BaBi2Sc2 in I4/mmm, no. 139 / r2SCAN+rVV10 / distance between the nearest scandium and bismuth atoms: 2.99 angstrom / distance between the nearest barium and bismuth atoms: 3.79 angstrom
AuGe3La4 in Pmm2, no. 25 / DFT (r2SCAN) / Ge–Ge nearest-neighbor distance: 2.79 angstrom / distance between the nearest gold and germanium atoms: 2.81 angstrom / distance between the nearest lanthanum and gold atoms: 3.16 angstrom / distance between the nearest lanthanum and germanium atoms: 3.17 angstrom
F5Mn3O in Cmmm, no. 65 / r2SCAN+U / distance between the nearest manganese and oxygen atoms: 1.87 angstrom / distance between the nearest manganese and fluorine atoms: 2.08 angstrom
Ga2Mg8Pt in C2/m, no. 12 / DFT (r2SCAN) / distance between the nearest magnesium and platinum atoms: 2.66 angstrom / distance between the nearest magnesium and gallium atoms: 2.78 angstrom
C8H11N9O5 in P21/m, no. 11 / r2SCAN+rVV10 / N–N nearest-neighbor distance: 1.32 angstrom / C–C nearest-neighbor distance: 1.39 angstrom
C10H4CuN5O2 in P-1 / r2SCAN+rVV10 / distance between the nearest nitrogen and hydrogen atoms: 1.03 angstrom / distance between the nearest carbon and hydrogen atoms: 1.09 angstrom / distance between the nearest carbon and nitrogen atoms: 1.15 angstrom / distance between the nearest carbon and oxygen atoms: 1.21 angstrom / C–C nearest-neighbor distance: 1.39 angstrom / distance between the nearest copper and nitrogen atoms: 1.92 angstrom
Nb2Si in P-62m, no. 189 / DFT (r2SCAN) / distance between the nearest niobium and silicon atoms: 2.52 angstrom
As2Pb2S6Sn in P-3, no. 147 / r2SCAN+rVV10 / distance between the nearest arsenic and sulfur atoms: 2.26 angstrom / distance between the nearest tin and sulfur atoms: 2.87 angstrom / distance between the nearest lead and sulfur atoms: 3.00 angstrom
RhPd3In4 in P4/mmm / DFT (r2SCAN) / distance between the nearest rhodium and indium atoms: 2.79 angstrom / distance between the nearest palladium and indium atoms: 2.82 angstrom
La6Ir3Se in P21/m / DFT (r2SCAN) / distance between the nearest lanthanum and iridium atoms: 2.77 angstrom / distance between the nearest lanthanum and selenium atoms: 3.19 angstrom
FeCoIr6 in P4/mmm / DFT (r2SCAN) / distance between the nearest cobalt and iridium atoms: 2.67 angstrom / Ir–Ir nearest-neighbor distance: 2.67 angstrom / distance between the nearest iron and iridium atoms: 2.69 angstrom
B4GdH16K in P21/c, no. 14 / DFT (r2SCAN) / distance between the nearest boron and hydrogen atoms: 1.20 angstrom / distance between the nearest gadolinium and hydrogen atoms: 2.28 angstrom / distance between the nearest potassium and hydrogen atoms: 2.66 angstrom
F11Fe10O9 in Pm, no. 6 / r2SCAN+U / distance between the nearest iron and oxygen atoms: 1.85 angstrom / distance between the nearest iron and fluorine atoms: 1.99 angstrom
Ag2Cl2I in Immm, no. 71 / r2SCAN+rVV10 / distance between the nearest silver and chlorine atoms: 2.56 angstrom / distance between the nearest silver and iodine atoms: 2.83 angstrom
Ir4LaY in F-43m, no. 216 / DFT (r2SCAN) / Ir–Ir nearest-neighbor distance: 2.69 angstrom / distance between the nearest lanthanum and iridium atoms: 3.16 angstrom / distance between the nearest yttrium and iridium atoms: 3.16 angstrom
Hf2Rh3Sn in P-3m1, no. 164 / DFT (r2SCAN) / distance between the nearest hafnium and rhodium atoms: 2.68 angstrom / distance between the nearest rhodium and tin atoms: 2.85 angstrom
Cl4ErNa in P2/c, no. 13 / r2SCAN+rVV10 / distance between the nearest erbium and chlorine atoms: 2.52 angstrom / distance between the nearest sodium and chlorine atoms: 2.72 angstrom
C18H14N2 in C2/c / r2SCAN+rVV10 / distance between the nearest carbon and hydrogen atoms: 1.08 angstrom / distance between the nearest carbon and nitrogen atoms: 1.30 angstrom
Ru3Sc2W in Cmmm, no. 65 / DFT (r2SCAN) / distance between the nearest tungsten and ruthenium atoms: 2.63 angstrom / distance between the nearest scandium and ruthenium atoms: 2.73 angstrom
HO12P4Sm in P-1, no. 2 / DFT (r2SCAN) / distance between the nearest hydrogen and oxygen atoms: 1.00 angstrom / distance between the nearest phosphorus and oxygen atoms: 1.47 angstrom / distance between the nearest samarium and oxygen atoms: 2.33 angstrom
C12H16N6O2 in C2/c, no. 15 / r2SCAN+rVV10 / distance between the nearest hydrogen and nitrogen atoms: 1.00 angstrom / distance between the nearest carbon and hydrogen atoms: 1.08 angstrom / distance between the nearest carbon and nitrogen atoms: 1.32 angstrom / distance between the nearest carbon and oxygen atoms: 1.33 angstrom / C–C nearest-neighbor distance: 1.39 angstrom
As2GdLu in R-3m, no. 166 / DFT (r2SCAN) / distance between the nearest lutetium and arsenic atoms: 2.86 angstrom / distance between the nearest gadolinium and arsenic atoms: 2.92 angstrom
KMgAsSe3 in P21/m / r2SCAN+rVV10 / distance between the nearest arsenic and selenium atoms: 2.40 angstrom / distance between the nearest magnesium and selenium atoms: 2.54 angstrom / distance between the nearest potassium and selenium atoms: 3.31 angstrom
AsS2Zr2 in R-3m, no. 166 / r2SCAN+rVV10 / distance between the nearest zirconium and sulfur atoms: 2.57 angstrom / distance between the nearest zirconium and arsenic atoms: 2.72 angstrom
I6K2RbTl3 in C2/m, no. 12 / r2SCAN+rVV10 / distance between the nearest thallium and iodine atoms: 3.46 angstrom / distance between the nearest potassium and iodine atoms: 3.49 angstrom / distance between the nearest rubidium and iodine atoms: 3.57 angstrom
Ba8BiSn2 in C2/m, no. 12 / DFT (r2SCAN) / distance between the nearest barium and bismuth atoms: 3.53 angstrom / distance between the nearest barium and tin atoms: 3.58 angstrom
HfPdSe2 in P21/c, no. 14 / r2SCAN+rVV10 / distance between the nearest palladium and selenium atoms: 2.52 angstrom / distance between the nearest hafnium and selenium atoms: 2.63 angstrom
ZrS2 in P63mc / r2SCAN+rVV10 / distance between the nearest zirconium and sulfur atoms: 2.57 angstrom
BaSe4SiSn in P21/m, no. 11 / r2SCAN+rVV10 / distance between the nearest silicon and selenium atoms: 2.26 angstrom / distance between the nearest tin and selenium atoms: 2.82 angstrom / distance between the nearest barium and selenium atoms: 3.26 angstrom
CaFe2CmO6 in P-1, no. 2 / r2SCAN+U / distance between the nearest iron and oxygen atoms: 1.91 angstrom / distance between the nearest calcium and oxygen atoms: 2.34 angstrom / dNN(Cm–O): 2.35 angstrom
Hf2TiPt in P4/mmm / DFT (r2SCAN) / distance between the nearest hafnium and platinum atoms: 2.88 angstrom / distance between the nearest hafnium and titanium atoms: 2.93 angstrom
AgS2V in P-6m2, no. 187 / DFT (r2SCAN) / distance between the nearest vanadium and sulfur atoms: 2.36 angstrom / distance between the nearest silver and sulfur atoms: 2.40 angstrom